Compound, System, Method, Remark, Result
clean tetragonal SrTiO₃(001) with TiO₂ as the outermost layer, "etch step *OH + *OH → *O + H2O(g) (H2O forming from OH and a neighbouring OH; once the site has reacted with 2 HCl), surface area of 1.21 nm² per cell", transition-state theory on ωB97M-V//r2SCAN+rVV10, not checked against measurements; the initial surface may have a lower form; the products lie above the transition state, log10(k/s⁻¹) for barrier crossing at 25 °C -2.8; log10(k/s⁻¹) for barrier crossing at 250 °C 3.9; log10(k/s⁻¹) for barrier crossing at 600 °C 7.5
germanium (100) surface in the 2×1 reconstruction with one hydrogen atom at each end of every dimer, "etch step (*Ge)GeH3 + *Ge-H → *Ge + *Ge + GeH4(g) (GeH4 leaving, with a neighbour's H; once the site has reacted with 2 H2), simulation cell of 1.28 nm²", transition-state theory on HSE06-D3(BJ)//r2SCAN+rVV10, r2SCAN+rVV10 missed its lab check on barriers, log10 of the barrier-crossing rate constant in s⁻¹ at 25 °C -12.0; log10 of the barrier-crossing rate constant in s⁻¹ at 250 °C -0.9; log10 of the barrier-crossing rate constant in s⁻¹ at 600 °C 5.0
Si(100)-2×1 surface with one OH and one H per dimer and all OH groups aligned on one side of the row, "reaction O-H* + O-GaMe2* → (O)2GaMe* + CH4 (later ligand exchange; following O-H* + GaMe3 → O-GaMe2* + CH4; the grafted Ga is bonded to one O and one OH of the surface), in-plane supercell area of 1.18 nm²", transition-state theory on r2SCAN+rVV10, this method missed its lab check on barriers, log10 of the barrier-crossing rate constant (k in s⁻¹) at 100 °C -0.4; log10 of the barrier-crossing rate constant (k in s⁻¹) at 200 °C 2.3; log10 of the barrier-crossing rate constant (k in s⁻¹) at 300 °C 4.1; log10 of the barrier-crossing rate constant (k in s⁻¹) at 400 °C 5.3
adsorbate-free Ge(001)-(2×1), "reaction AsH2C(CH3)3(g) → AsHC(CH3)3* + H* (dissociative adsorption; AsHC(CH3)3 goes to the Ge atom and H to the Sn atom) at the two atoms of one dimer (bare Ge and bare Sn), A = 2.56 nm² per surface cell", transition-state theory on r2SCAN+rVV10, this method missed its lab check on barriers, log10 k_ads→TS (k in s⁻¹) at 300 °C 5.4; log10 k_ads→TS (k in s⁻¹) at 400 °C 6.4; log10 k_ads→TS (k in s⁻¹) at 500 °C 7.3
hydroxylated α-cristobalite SiO₂(101) with 4.9 single silanols per nm², "reaction O-VO(OiPr)2* + H2O + H2O → O-VO(OH)(OiPr)* + iPrOH + H2O (co-reactant's ligand exchange; following O-H* + VO(OiPr)3 → O-VO(OiPr)2* + iPrOH; the grafted V is bonded to one O of the surface), A = 1.63 nm² per surface cell", transition-state theory on r2SCAN+rVV10, this method missed its lab check on barriers; a higher saddle may lie on the way; the products lie above the transition state, log10 k_ads→TS (k in s⁻¹) at 100 °C 2.5; log10 k_ads→TS (k in s⁻¹) at 200 °C 4.3; log10 k_ads→TS (k in s⁻¹) at 300 °C 5.5; log10 k_ads→TS (k in s⁻¹) at 400 °C 6.3
amorphous Al2O3 with 7.2 OH per nm², "reaction O-H* + WF6 → O-WF5* + HF (first ligand exchange), 1.11 nm² cell", transition-state theory on HSE06-D3(BJ)//r2SCAN+rVV10, r2SCAN+rVV10 missed its lab check on barriers; one patch of a glass that a learned potential made; other bonds change too; the products lie above the transition state, log10 k_ads→TS (k in s⁻¹) at 100 °C 10.5; log10 k_ads→TS (k in s⁻¹) at 200 °C 10.9; log10 k_ads→TS (k in s⁻¹) at 300 °C 11.1; log10 k_ads→TS (k in s⁻¹) at 400 °C 11.2
β-Si3N4(0001) with 6.0 NH2 and 6.0 NH per nm², "etch step (*N)2(*NH)Sn(NH2) + HF(g) + H2O(g) → (*N)2(*NH)SnF + H2O(g) + NH3(g) (HF replacing NH2, with H2O as the proton's relay; Sn in place of the reacting Si atom), 1.50 nm² cell", transition-state theory on r2SCAN+rVV10, this method missed its lab check on barriers; a proton is already shared or passed in the adsorbed state; the products lie above the transition state, log10 of the elementary-step rate constant in s⁻¹ from the adsorbed state at T = 25 °C 7.0; log10 of the elementary-step rate constant in s⁻¹ from the adsorbed state at T = 250 °C 9.4; log10 of the elementary-step rate constant in s⁻¹ from the adsorbed state at T = 600 °C 10.6
"clean (101) surface of TiO₂ (anatase, I4_1/amd)", "etch step *OH + *OH → *O + H2O(g) (H2O forming from OH and a neighbouring OH; once the site has reacted with 2 HBr), simulation cell of 1.16 nm²", transition-state theory on rev-vdW-DF2//r2SCAN+rVV10, not checked against measurements; the initial surface may have a lower form; the products lie above the transition state, log10 of the barrier-crossing rate constant in s⁻¹ at 25 °C 0.5; log10 of the barrier-crossing rate constant in s⁻¹ at 250 °C 5.6; log10 of the barrier-crossing rate constant in s⁻¹ at 600 °C 8.2